{"compound": "zinc-blende Si0.5Ge0.5", "system": "v(Si)–H(i) complex, an ordered alloy, charge +1, atom: Si with 4 Ge at 2.40 to 2.44 Å, 3.8 Å from the defect", "method": "PBEsol ΔSCF on r²SCAN geometries", "remark": "such values missed their lab check; one k-point can split like atoms by about 0.3 eV; the frozen core may make Si's shifts 10 to 20% too large; less sure, as charge may have moved towards the hole", "ΔBE(Si 2p) vs. defect-free bulk [eV]": 0.16}
{"compound": "wurtzite GaN", "space_group": "P63mc", "system": "interstitial Al, with the pure elements as reservoirs", "method": "HSE06", "remark": "a lower state may be missing; not checked against measurements", "formation energy (EF = Eg/2) [eV]": 3.51, "stable charge state q at midgap EF [e]": 3, "formation energy in the +3 charge state with the Fermi level at the valence band maximum [eV]": -1.30, "formation energy in the +1 charge state with the Fermi level at the valence band maximum [eV]": 3.61}
{"compound": "loss of PH3 from GeCl2(PH3) to give GeCl2 in the gas phase", "method": "B2GP-PLYP-D3(BJ)//ωB97X-D3(BJ)", "remark": "not checked against measurements", "ΔE_diss(0 K) [eV]": 0.44}
{"compound": "TiSi2", "space_group": "Fddd", "system": "free-standing 1.7 nm thick (001) film, with a the shortest axis and c the longest, 8 atomic layers, with 5.1 O atoms/nm² adsorbed in an ordered layer on the top face, 300 K, current along [100]", "method": "RPBE on rescaled r²SCAN geometries", "remark": "not checked against measurements", "ballistic Landauer conductance per width [G₀/nm]": 11.1, "G_ballistic/A [×10¹⁵ S/m²]": 0.498, "area-normalized ballistic conductance relative to bulk": 0.753, "σ/σ_bulk (same constant τ)": 0.511, "ballistic conductance normalized to the clean-film value in the same crystallographic direction": 0.935}
{"compound": "α-Ge", "system": "N(Ge)–v(Ge) complex, spin magnetic moments of 0 and 1 μB in charge states -1 and -2, respectively", "method": "DD-r²SCAN", "remark": "the spin is unsure; other motions may carry the capture; depends on the cell's size; such barriers missed their lab check, and real ones can be far lower", "non-radiative hole-capture barrier by Marcus theory, starting from charge state -2 [eV]": 0.45}
{"compound": "gaseous BMe2", "system": "name: dimethylboron", "method": "CCSD(T)//ωB97X-D3(BJ)", "remark": "not checked against measurements", "ionisation energy (vertical) [eV]": 7.30, "adiabatic EA [eV]": 0.16, "anion VDE [eV]": 0.36}
{"compound": "non-crystalline SiO2 with 4.1 surface OH groups per square nanometer", "system": "MoO2Br2 adsorbed on a full inhibitor layer of (dimethylamino)trimethylsilane (bound by SiMe3(NMe2) + H* → SiC3H9* + C2H7N; 2.8 per nm²), less one molecule per cell,, 1.45 nm² supercell", "method": "r²SCAN+rVV10", "remark": "not checked against measurements; one patch of a glass that a learned potential made; the slab has a lower form", "energy of molecular adsorption, with negative values meaning bound [eV]": -0.55}
{"compound": "NiAl", "space_group": "Pm-3m", "system": "freestanding 1.82-nm-thick (110)-oriented thin film, slab of 9 atomic layers, ordered H adlayer (8.6 atoms/nm²) on the top surface", "method": "r2SCAN", "remark": "not checked against measurements", "hydrogen adsorption energy ΔE_ads per adatom (referenced to ½ H2, negative if favorable, without zero-point correction) [eV]": -0.39}
{"compound": "amorphous Ga-Zn-O with Ga:Zn = 1:2", "system": "Ga atom (neighbours O at 1.82, 1.83, 1.87 and 1.90 Å; nearest metal Zn at 3.03 Å; 4.18 Å from the defect) at interstitial H (charge 0; as H on metal; nearest metals Zn at 1.7 Å, Ga at 1.9 Å, Ga at 2.7 Å, Zn at 2.9 Å and Ga at 2.9 Å)", "method": "LAK on r²SCAN geometries", "remark": "a learned potential made the glass; the structure isn't a minimum in HSE06; the isotropic part lacks core polarization; this form is never the stable one in HSE06", "⁶⁹Ga isotropic hyperfine coupling constant [MHz]": 22.0, "principal value of A(⁶⁹Ga) with the smallest magnitude [MHz]": 17.8, "intermediate-magnitude principal value of the ⁶⁹Ga hyperfine tensor [MHz]": 18.2, "largest-magnitude principal component of the gallium-69 hyperfine interaction [MHz]": 29.9}
{"compound": "aqueous species Ir(NH3)3(H2O)3³⁺", "system": "singlet state, octahedral geometry", "method": "B3LYP-D4/C-PCM with 12 explicit outer waters", "mean iridium–ammonia bond length [angstrom]": 2.065, "mean Ir–O(H2O) bond length [angstrom]": 2.110, "H-bond count with outer waters (solute as donor)": 12, "number of HOH···solute hydrogen bonds from the outer waters": 1}
{"compound": "monoclinic ZrO2", "system": "N(O)–H(i) complex, charge -1, spin 1/2, on the O site with 3 Zr at a mean 2.09 Å, about C1 symmetry, nucleus: Zr with 7 O at 2.05 to 2.30 Å, 5.77 Å from the atom with the most spin", "method": "DD-PBE0 on HSE06 geometries", "remark": "hardly checked against measurements for such a metal; this charge is never the stable one; much of the isotropic part may be the PAW potential's error; the isotropic part is numerically unsure by about 3 MHz; the orbital term is left out, and may be large; the isotropic part lacks core polarization", "isotropic hyperfine parameter a for zirconium-91 [MHz]": -6.48}
{"compound": "gaseous Pt(acac)2", "system": "name: bis(acetylacetonato)platinum", "method": "ωB97M-V//ωB97X-D3(BJ)", "Pt(5d) character of the hole left by vertical ionisation [%]": 47, "O(2p) character of the hole left by vertical ionisation [%]": 31, "C(2p) character of the hole left by vertical ionisation [%]": 21, "rms radius of the orbital vacated by ionization without geometry relaxation [angstrom]": 2.1}